First-principles data

Calculations on cubic Laves phase NbCr2 (+1.6% strain along the [001] axis, no transverse cell relaxation) with r2SCAN meta-GGA yield a density of states within about 0.2 eV of the Fermi level of 1.004 states/eV per atom, an energy relative to the unstrained cell of 3.343 meV/atom and a uniaxial stress, positive in tension of 4.868 GPa.